DFT results

[r2SCAN] Sr3Cr2S8 (R-3m): mass per unit volume = 3.345 g cm⁻³, average nearest-neighbor distance = 2.313 Å, unit-cell parameter a = 6.519 Å, lattice parameter c = 25.23 Å, first-shell ⟨d⟩ at the S site = 2.109 Å
[HSE06] Be2SnGePAs3 (P1), fixed Be2SnPbPAs3 cell: theoretical smallest direct gap = 1.702 eV
[r2SCAN] La3Al15Hf5O37 (Cc) (remark: doubtful: the cell isn't fully relaxed): E_form = -3.35 eV per atom
[SevenNet-0 (machine-learned potential)] MgCdSe2 (P-4m2): single-crystal elastic constant C44 = 22.45 GPa, VRH Poisson's ratio = 0.342, longitudinal sound speed in the polycrystalline material = 3.912 km/s, transverse elastic wave velocity in the polycrystal = 1.919 km/s, elastic Debye temperature θ_D = 210.3 K